Computed values

| crystal | space group | method | result |
|---|---|---|---|
| TiPtP | Pnma | r2SCAN meta-GGA | average Ti Bader charge 1.45 e; average Pt Bader charge -0.77 e; average P Bader charge -0.68 e |
| DyPdGa | Pnma | r2SCAN meta-GGA | average Dy Bader charge 1.58 e; average Pd Bader charge -1.32 e; average Ga Bader charge -0.25 e |
| RbAuHfTe₃ | P2₁/m | r²SCAN+rVV10 | average Rb Bader charge 0.78 e; average Au Bader charge -0.35 e; average Hf Bader charge 1.86 e; average Te Bader charge -0.76 e |
| AmIF | P4/nmm | r²SCAN+rVV10 | average Am Bader charge 1.55 e; average I Bader charge -0.71 e; average F Bader charge -0.84 e |
| IrPS | P21/c | r2SCAN meta-GGA | average Ir Bader charge 0.18 e; average P Bader charge 0.35 e; average S Bader charge -0.53 e |
| Y₂GaSi | Amm2 | r2SCAN meta-GGA | average Y Bader charge 1.54 e; average Ga Bader charge -1.37 e; average Si Bader charge -1.70 e |
| CaLaPd₁₀ | Pmmm | r2SCAN meta-GGA | average Ca Bader charge 1.48 e; average La Bader charge 1.71 e; average Pd Bader charge -0.32 e |
| ordered SnTe₀.₅Se₁.₅ | Pmn2₁ | r²SCAN+rVV10 | average Sn Bader charge 1.24 e; average Te Bader charge -0.40 e; average Se Bader charge -0.69 e |
| BaAgSb | P6₃/mmc | r²SCAN+rVV10 | average Ba Bader charge 1.33 e; average Ag Bader charge -0.33 e; average Sb Bader charge -1.00 e |
| ZnPbP₁₄ | Pnma | r2SCAN meta-GGA | average Zn Bader charge 0.69 e; average Pb Bader charge 0.84 e; average P Bader charge -0.11 e |
| SrAgGa₂ | R3̄m | r2SCAN meta-GGA | average Sr Bader charge 1.38 e; average Ag Bader charge -0.60 e; average Ga Bader charge -0.39 e |
| Ba₂PdPt₃Al₄ | P4̄m2 | r2SCAN meta-GGA | average Ba Bader charge 1.25 e; average Pd Bader charge -1.39 e; average Pt Bader charge -2.55 e; average Al Bader charge 1.63 e |
| C14H19N2O2 | Cc | r²SCAN+rVV10 | average C Bader charge 0.16 e; average H Bader charge 0.07 e; average O Bader charge -0.92 e; average N Bader charge -0.83 e |
| monoclinic Cu₂GeS₃ | Cc | r2SCAN meta-GGA | average Cu Bader charge 0.55 e; average Ge Bader charge 1.30 e; average S Bader charge -0.80 e |
| Ra2SrPoO6 | R-3 | r2SCAN meta-GGA | average Ra Bader charge 1.63 e; average Sr Bader charge 1.60 e; average Po Bader charge 2.98 e; average O Bader charge -1.31 e |
| TiS2Cl2 | C2/m | r²SCAN+rVV10 | average Ti Bader charge 1.88 e; average S Bader charge -0.34 e; average Cl Bader charge -0.60 e |
| La₂Au₄SnSb | P3̄m1 | r2SCAN meta-GGA | average La Bader charge 1.69 e; average Au Bader charge -0.84 e; average Sn Bader charge 0.14 e; average Sb Bader charge -0.15 e |
| Ag2InBi2 | P21/m | r²SCAN+rVV10 | average Ag Bader charge -0.21 e; average In Bader charge 0.39 e; average Bi Bader charge 0.01 e |
| VRuP | P2₁/m | r2SCAN meta-GGA | average V Bader charge 1.20 e; average Ru Bader charge -0.38 e; average P Bader charge -0.82 e |
| BaMg2N2 | P-3m1 | r2SCAN meta-GGA | average Ba Bader charge 1.28 e; average Mg Bader charge 1.64 e; average N Bader charge -2.28 e |
| Ba₂NdInS₅ | Cmc2₁ | r²SCAN+rVV10 | average Ba Bader charge 1.49 e; average Nd Bader charge 1.93 e; average In Bader charge 1.30 e; average S Bader charge -1.24 e |
| MgV₄GaC₂ | P6̄m2 | r2SCAN meta-GGA | average V Bader charge 0.77 e; average Ga Bader charge -0.66 e; average C Bader charge -1.86 e |
| Rb₂Na₄Be₂O₅ | P4₂/mnm | r2SCAN meta-GGA | average Rb Bader charge 0.77 e; average Na Bader charge 0.85 e; average Be Bader charge 1.73 e; average O Bader charge -1.68 e |
| LiTi3S6 | P-3m1 | r²SCAN+rVV10 | average Li Bader charge 0.89 e; average Ti Bader charge 1.81 e; average S Bader charge -1.05 e |